{"formula": "low-density a-InGaZnO₄ (ρ = 4.75 g/cm³)", "case": "In atom (neighbours O at 2.09, 2.09, 2.14, 2.15 and 2.20 Å; nearest metal Ga at 2.79 Å; 4.57 Å from the defect) at an O vacancy (charge +1; the missing O was bonded to 1 In and 2 Ga; nearest metals Ga at 1.9 Å, In at 2.2 Å, Ga at 2.6 Å, Zn at 3.2 Å and Zn at 3.3 Å)", "xc": "r²SCAN", "remark": "not checked against measurements; a learned potential made the glass; this method's Ga and In couplings were 30 to 70% too small in two measured radicals; the isotropic part lacks core polarization; this form is never the stable one in HSE06", "¹¹⁵In isotropic hyperfine coupling constant [MHz]": 148, "¹¹⁵In hyperfine coupling tensor principal component (smallest in magnitude) [MHz]": 145, "principal value of A(¹¹⁵In) with the second-largest magnitude [MHz]": 145, "¹¹⁵In hyperfine coupling tensor principal component (largest in magnitude) [MHz]": 154}